Simulation summary

At the SevenNet-0 (machine-learned potential) level, Ba2HfPbO6 in P4/mmm shows a C44 of 66.98 GPa.